At the ωB97X-D3(BJ) level, the post-reaction complex of the ligand exchange Ti(CH3)2Br2 + Al(CH3)3 → Ti(CH3)3Br + Al(CH3)2Br in the gas phase (spin multiplicity 1) shows a Al-Br distance (bond that the reaction forms) of 2.42 Å and a Al-Br Mayer bond order (bond that the reaction forms) of 0.63.
According to ωB97X-D3(BJ), the gas-phase protolysis AlH(CH3)2 + HBr → AlH(CH3)Br + CH4 has a Al-Br distance (new bond in the first product) of 2.26 Å, a Al-Br Mayer bond order (new bond in the first product) of 1.15, a Hirshfeld charge on the Al in the first product of 0.52 e, a H-C distance (new bond in the second product) of 1.10 Å and a H-C Mayer bond order (new bond in the second product) of 1.00.
According to ωB97X-D3(BJ), the post-reaction complex of the ligand exchange BBr3 + Al(CH3)2Cl → BBr2Cl + Al(CH3)2Br in the gas phase (spin multiplicity 1) has a Al-Br distance (bond that the reaction forms) of 2.47 Å and a Al-Br Mayer bond order (bond that the reaction forms) of 0.59.
According to ωB97X-D3(BJ), the gas-phase reaction Al(N(CH3)2)3 + HBr → Al(N(CH3)2)2Br + HN(CH3)2 has a Al-Br distance (new bond in the first product) of 2.26 Å, a Al-Br Mayer bond order (new bond in the first product) of 1.12, a Hirshfeld charge on the Al in the first product of 0.54 e, a H-N distance (new bond in the second product) of 1.01 Å and a H-N Mayer bond order (new bond in the second product) of 0.98.